Task: estimate the r2SCAN meta-GGA result for MgZnSn2Sb4 (space group #82) (superlattice, 3/3 stacking).
Answer: enthalpy of formation -0.2 eV atom⁻¹

Task: estimate the HSE06 hybrid DFT result for Li2SiTe3 (space group #44).
Answer: enthalpy of formation -0.6 eV atom⁻¹

Task: estimate the PET-OMAD-S (machine-learned potential) result for La2ScGaC (space group #123).
Answer: enthalpy of formation -0.3 eV atom⁻¹

Task: estimate the r2SCAN meta-GGA result for La2Ir2AlGa2 (space group #8).
Answer: enthalpy of formation -0.8 eV atom⁻¹